Simulation summary

Mg3Cu2Sn3 (space group P3m1); DFT-r2SCAN; a* − b*: 42
SnAg$_{2}$Na$_{2}$ (space group R$\bar{3}$m); DFT-r2SCAN; a* − b*: -4
Al$_{4}$CaNa (space group F$\bar{4}$3m), wavelength: 633, thickness: 10; DFT-PBEsol; a* − b*: 11
Al$_{15}$Cu$_{8}$Li$_{6}$ (space group P$\bar{3}$m1); DFT-r2SCAN; a* − b*: 3
Chevrel phase Mo$_{6}$CdSe$_{8}$; DFT-r2SCAN; a* − b*: -7
Al$_{16}$Pt$_{7}$Li$_{6}$ (space group Fm$\bar{3}$m); DFT-r2SCAN; a* − b*: -10
ZnNiGe (space group F$\bar{4}$3m); DFT-r2SCAN; a* − b*: 5
ScCo2Ge2 (space group I4/mmm), wavelength: 633, thickness: 10; DFT-PBEsol; a* − b*: 10
Sn$_{6}$Cu$_{8}$Li$_{15}$ (space group Fm$\bar{3}$m); DFT-r2SCAN; a* − b*: -18
BaPd2Ge2 (space group I4/mmm), wavelength: 633, thickness: 10; DFT-PBEsol; a* − b*: -13